r2SCAN+D3(BJ) predicts that rhombohedral LaGaO3 [R-3c] (remark: without LO-TO splitting) has a top zone-centre optical mode of 731 cm^-1.
GGA-PBEsol predicts that SnTiBa2O6 [C2/m, no. 12] (lattice fixed to that of Ba2PbSnO6) has a calculated lowest direct band-gap energy E_dir of 2.068 eV.
r²SCAN gives PbHgCuLiTe4 [I-4, no. 82] a DOS within ~0.4 eV of E_F of 0.272 states/eV per atom, a highest Gamma-point phonon wavenumber of the calculated cell of 330.1 cm^-1 and an excess enthalpy over a mechanical mixture of I-42m Cu2HgPbTe4 and I-42m Li2HgPbTe4 of -2.363 meV atom⁻¹.
HSE06 predicts that Pd3Mg2Sb [P-3m1, no. 164] (-1.2% (0001) biaxial strain) (remark: without LO-TO splitting) has a top zone-centre optical mode of 266 cm^-1.
GGA-PBEsol predicts that Zn3Mg2SSe4 [R3m, no. 160] (-0.8% (10-10) biaxial strain) has an energy difference ΔE with respect to the unstrained lattice of 0.919 meV atom⁻¹ and an average in-plane stress (tensile positive) of -0.800 GPa.
GGA-PBEsol gives Pt3Ru [P4/mmm, no. 123] a single-crystal elastic constant C33 of 421.8 GPa, a single-crystal elastic constant C44 of 131.4 GPa, a polycrystalline Poisson's ratio ν (Hill average) of 0.325, a polycrystalline longitudinal sound velocity of 4.858 km s⁻¹, a transverse elastic wave velocity in the polycrystal of 2.474 km s⁻¹ and a Θ_D (elastic) of 337.8 K.
r²SCAN gives LaCaNaF6 [P3, no. 143] (-2% (0001) biaxial strain) a strain along the (0001) plane normal of 1.678 %.
PET-MAD-S 1.6 (machine-learned potential) gives cubic BAs [F-43m, no. 216] (under uniaxial strain of +3% in the [001] direction) an energy difference ΔE with respect to the unstrained lattice of 8.909 meV atom⁻¹ and a σ (uniaxial, tension positive) of 6.908 GPa.
PBEsol+DMFT predicts that ZnRuBa2O6 [Fm-3m, no. 225] (under uniaxial strain of -1% in the [111] direction) (remark: not the ground state) has a max. long-lived d moment (PM state) of 1.418 Bohr magnetons, a largest instantaneous d-shell magnetic moment of 2.094 Bohr magnetons and a m*/m_band of 2.168.
HSE06+D3(BJ) gives ZrTi2Se6 [P-3m1] (-1.2% uniaxial strain along [1-100]) a calculated energy band gap of 0.00 eV.
r²SCAN predicts that Al3AsSb2 [Pmm2, no. 25] has a cell volume per atom of 27.1 Å³/atom.
mBEEF predicts that MgLiH3 [R3c, no. 161] (+1.5% shear, axes [11-20] and [1-100]) has an energy difference ΔE with respect to the unstrained lattice of 0.278 meV atom⁻¹ and a shear stress τ of 0.585 GPa.
GGA-PBEsol predicts that ZnPd3CuHf [R3m, no. 160] has a DOS within ~0.2 eV of E_F of 0.508 states/eV per atom.
r²SCAN gives rock-salt HfN a λ of 0.953 and an electronic mean free path ℓ at 300 K of 4.364 nm.
MACE-MPA-0 (machine-learned potential) gives ZnNiRuZr [F-43m, no. 216] a lowest optical-branch frequency at the BZ center (negative for an imaginary mode) of 164.3 cm^-1.
HSE06 predicts that Ti2CGe MAX phase (+1.5% (10-10) biaxial strain) has a cell volume per atom of 13.4 Å³/atom.